Q: What does DFT-r2SCAN give for NiTa2O6 (C2/m, #12) (remark: without LO-TO splitting)?
A: The maximum zone-center phonon frequency (no LO-TO splitting) is 858 1/cm.